Simulation summary

PBEsol run on Fe1 Ni4 Pt3 (space group Immm, no. 71) finished: K0 = 240 GPa
HSE12 run on Zr5In3 (space group Cmmm) finished: K0 = 98 GPa
PBEsol run on La1 O4 V1 (space group I41/a, no. 88), (001) surface plane, 8.9 Å film finished: theoretical smallest direct gap = 2.905 eV
PET-OMat-S (machine-learned potential) run on Ag2 Ge1 Se4 Zn1 (space group I-4, no. 82), chlorine atom occupying a selenium lattice site, 1 in 16 finished: substitutional energy = -0.26 eV
PET-OMat-S (machine-learned potential) run on ordered Mg0.2Zn0.1Hg0.7S0.6Se0.4 (space group C2, no. 5) finished: E_form = -0.42 eV per atom
EAM (force field) run on Ag4 Al1 (space group I4/m, no. 87), (101) surface plane, 10.2 Å film finished: surface energy σ = 1.14 J m-2
GW (G₀W₀@r2SCAN) run on brownmillerite-type Ca2Al2O5 finished: theoretical largest gap near EF = 5.771 eV, theoretical energy gap between occupied and unoccupied states = 5.771 eV
PBEsol run on Cu4 In1 Mn1 (space group P63mc, no. 186), (10-10) surface plane, 4.2 Å film finished: surface energy σ = 1.47 J m-2
r2SCAN run on Cd3 Se2 Te4 Zn3 (space group Cm, no. 8) finished: E_form = -0.61 eV per atom
mBEEF run on B2PAs (space group Cm), Se substituting for P, under +1.2% of biaxial strain in the (10-10) plane ({211} on the underlying cubic axes), 1 in 9 (remark: doubtful: it includes the strain energy of another functional's geometry) finished: substitutional energy = 2.47 eV
PBEsol run on ordered Sr3Si0.5Ge0.5O (space group Pmn21, no. 31) (remark: doubtful: the gap is so narrow that the bands may be inverted) finished: conduction-band effective mass = 0.12 mₑ
PBEsol run on Mo1 Ta1 (space group P4mm, no. 99), neutral vacancy on the molybdenum sublattice (next to 9 Mo and 5 Ta), 24-atom cell finished: D(E) averaged from about 0.4 eV below to about 0.4 eV above EF = 0.859 states/eV per atom
r2SCAN run on Ir2 Pd1 Sn4 (space group R-3m, no. 166), (10-11) surface plane, 10.8 Å film finished: surface energy σ = 1.00 J m-2
r2SCAN+rVV10 run on Hf3 Ni2 Si4 (space group C2/m, no. 12), germanium atom occupying a silicon lattice site (3-fold site), 1 in 12 finished: substitutional energy = 0.60 eV
LDA run on Cr1 P1 S3 Te1, cobalt atom occupying a chromium lattice site in a sheet, 1 in 6 finished: conduction band minimum below the vacuum level = 5.39 eV
vdW-DF3-opt1 run on C2 Hf2 Ti1 (space group C2/m, no. 12), (010) surface plane, 9.2 Å film finished: D(E) averaged from about 0.2 eV below to about 0.2 eV above EF = 0.400 states/eV per atom
MS1 run on B1 Ni2 (space group Pnma, no. 62), neutral oxygen in an interstitial position, 24-atom cell finished: D(E) averaged from about 0.4 eV below to about 0.4 eV above EF = 0.474 states/eV per atom
HSE06 run on Al3 Rh1 Ru3 Ti1 (space group P4mm, no. 99), (110) surface plane, 10.6 Å film finished: D(E) averaged from about 0.2 eV below to about 0.2 eV above EF = 0.382 states/eV per atom
HSEsol run on Na6H2Cl3F (space group Cm) finished: volume per atom = 17.7 A^3/atom
PBEsol+DMFT run on L10 FeNi, (110) surface plane, 3.5 Å film finished: largest local d moment surviving at long times in the paramagnet = 2.632 μB, maximum instantaneous local moment of a d shell = 2.809 μB
PET-OMat-S (machine-learned potential) run on Fe1 Mn4 Ti5 (space group P4/mmm, no. 123) finished: lowest zone-centre optic mode frequency (negative when imaginary) = 59.15 1/cm
PBEsol run on ordered K2.5Li0.5Sb0.5As0.5 (space group R3m, no. 160) finished: volume per atom = 34.3 A^3/atom
r2SCAN+rVV10 run on BaAsF (space group C2/m), (010) surface, 8.9 Å film finished: surface energy σ = 0.44 J m-2
HSE06 run on rocksalt GaTe, (001) surface plane, 11.6 Å film (remark: doubtful: it includes the strain energy of another functional's geometry) finished: surface energy σ = 0.13 J m-2
HSE06 run on Ag2 Au1 Ca4 (space group R-3m, no. 166), neutral carbon in an interstitial position, 28-atom cell finished: D(E) averaged from about 0.4 eV below to about 0.4 eV above EF = 0.498 states/eV per atom
PBEsol run on Co4 Fe1 Pt5 (space group Pmmm, no. 47) finished: D(E) averaged from about 0.4 eV below to about 0.4 eV above EF = 1.126 states/eV per atom, spin polarization around the Fermi energy = -51.00 %, maximum local spin moment = 2.881 μB
HISS run on ScAlO3 perovskite, (100) surface plane, 10.4 Å film finished: E_vac − E_VBM = 8.14 eV
HSE06 run on La2 Ni1 S1 (space group Cmcm, no. 63) (remark: doubtful: it includes the strain energy of another functional's geometry) finished: E_form = -1.29 eV per atom
MEAM (force field) run on Al1 Ti2 (space group P-62m, no. 189) finished: volume per atom = 16.8 A^3/atom
vdW-DF run on Co2Al5 (space group P63/mmc), In substituting for Al (next to 10 Al and 3 Co), 1 in 20 (remark: doubtful: it includes the strain energy of another functional's geometry) finished: substitutional energy = 1.35 eV
r2SCAN+SOC run on Pt3 Si1 (space group I4/mcm, no. 140) finished: volume per atom = 14.7 A^3/atom
HSE06 run on Cr4 V3 (space group R3m, no. 160), (11-20) surface plane, 10.1 Å film finished: theoretical band gap = 0.00 eV